Calculated properties

Crystal; Space group; Method; Remark; Lowest zone-center optical phonon frequency (negative if imaginary) [cm⁻¹]
LaMnGa; P4/nmm, tetragonal; r²SCAN; "not the ground state; doubtful"; 92.79